Simulation summary

Crystal & Space group & Case & Method & Result \\
\hline
MgVO3 & Cmcm & +0.8% biaxial strain in the (100) plane & HSE06 & largest O–ligand distance in the first coordination shell 2.054 Å; lattice strain Δd/d0 of the (100) planes -0.378 % \\
YScO4 & Cm & +0.5% biaxial strain in the (001) plane & HSE06 & largest O–ligand distance in the first coordination shell 2.269 Å; lattice strain Δd/d0 of the (001) planes -0.492 % \\